[GGA-PBEsol] ordered AgGaSe1.5S0.5 [C2]: excess enthalpy over a mechanical mixture of I-42d AgGaS2 and I-42d AgGaSe2 = 2.405 meV atom⁻¹